Compound & System & Method & Result \\
\hline
third intermediate in the aqueous cleavage of the Si-O bond of Si(OSiH3)2F-OSiH3 (a cluster model of SiO2) by water & 3 further explicit waters, in pure water, associative path; at this point: adduct & B3LYP-D4/C-PCM & Si(central)–O(leaving) bond length 1.941 Å \\
third transition state for cleavage of the Si–O bond in the SiO$_{2}$ cluster model SiF$_{3}$-OSi(OSiH$_{3}$)$_{3}$ by HF$_{2}$⁻ in aqueous solution & 3 further explicit waters, etchant at 1 mol/L, associative path; at this point: H transfer & B3LYP-D4/C-PCM & Si(central)–O(leaving) bond length 1.855 Å; magnitude of the imaginary vibrational frequency 480 1/cm \\
the second transition state in the aqueous cleavage of the Si-O bond of SiF3-OSO2OH (a cluster model of SiO2 in sulfuric acid) by H3PO4 & 3 further explicit waters, etchant at 1 mol/L, associative path; at this point: Si-O forms & B3LYP-D4/C-PCM & Si(central)–O(leaving) bond length 1.806 Å; magnitude of the imaginary vibrational frequency 45 1/cm; length of the forming Si–O bond 3.091 Å; entering group–reaction centre–leaving group angle 89 degrees \\
the second intermediate in the aqueous cleavage of the Si-O bond of Si(OSiH3)2F-OSiH3 (a cluster model of SiO2) by two HF & 3 further explicit waters, etchant at 1 mol/L, its parts already together, associative path; at this point: adduct & B3LYP-D4/C-PCM & Si(central)–O(leaving) bond length 1.907 Å \\